First-principles data

## defect chalcopyrite ZnIn2Se4, T = 300 K
r2SCAN+rVV10 results
κ_lat (a axis): 4.7 W/m-K
lattice thermal conductivity along the b axis: 4.7 W/m-K
lattice thermal conductivity along the c axis: 5.1 W/m-K

## Ba4TeSe3 in Pmmm, T = 300 K
r2SCAN+rVV10 results
single-grain lattice thermal conductivity κ_l (a axis, 100 nm grain): 3.3 W/m-K
lattice thermal conductivity along the b axis within a single 100 nm grain: 3.2 W/m-K
single-grain lattice thermal conductivity κ_l (c axis, 100 nm grain): 2.9 W/m-K

## tetragonal PdF2, T = 300 K
r²SCAN results
κ_lat (a axis): 9.1 W/m-K
lattice thermal conductivity along the b axis: 9.1 W/m-K
lattice thermal conductivity along the c axis: 14 W/m-K

## ZrS3 in Cmcm, electrons
r2SCAN + SOC results
Seebeck coefficient at 600 K and a carrier concentration of 1e+18 cm⁻³: -596 μV/K
Seebeck coefficient at 600 K and a carrier concentration of 1e+19 cm⁻³: -398 μV/K
Seebeck coefficient at 600 K and a carrier concentration of 1e+20 cm⁻³: -207 μV/K
Seebeck coefficient at 600 K and a carrier concentration of 1e+21 cm⁻³: -76 μV/K